Simulation summary

WC predicts that K2Si3C (space group R32, rhombohedral) (in the unit cell of Ba2Si3C) has a calculated VBM–CBM gap of 0.00 eV.

r²SCAN predicts that a 2D sheet of Re2TaS5Se (uniaxial strain of +2.4% in the sheet plane, transverse to the shortest primitive vector) (remark: doubtful: the average over energy may be far from the value at the Fermi level itself, and can even change the other way) has a density of states N(E) averaged over approximately EF ± 0.2 eV of 0.348 states/eV per atom.

GFN1-xTB (tight binding) predicts that ordered Si0.125Ge0.875 (space group Pmm2, orthorhombic) has a volume per atom of 24.0 Å^3/atom.

DFT-LDA gives CdSiNCl (space group P3m1) (remark: without LO-TO splitting) a maximum zone-center phonon frequency (no LO-TO splitting) of 985 cm^-1.